Calculated properties

Sc2AlGaN4 (P2/m), 2 + 2 superlattice by DFT-PBEsol => mean Al–neighbor distance (6 nearest neighbors) 2.122 Å, mean Ga–neighbor distance (6 nearest neighbors) 2.150 Å